Simulation summary

Q: What does B3LYP-D4/C-PCM with no outer waters give for [Cd(C2H7O7P2)(H2O)4]⁺(aq) (octahedral, singlet, ligand bound by 1 alcohol OH and 1 phosphoryl O, protonated at coordinated alcohol O and phosphoryl O ×3; ligand, in any protonation state: 1-hydroxyethane-1,1-diphosphonate)?
A: The Cd–O_phosphoryl distance is 2.270 Å, the length of the Cd–OH bond to the ligand's alcohol group is 2.457 Å, the shortest Cd–O(water) distance is 2.303 Å and the greatest cadmium–oxygen bond length to an aqua ligand is 2.357 Å.